First-principles data

hybrid DFT (HSE06) gives Sc5AsO4 (Immm) a mean atomic volume of 13 Å3/atom.
DFT (PBEsol) gives GaO4V (#63) (+1.5% [100] uniaxial strain) a mean atomic volume of 12 Å3/atom.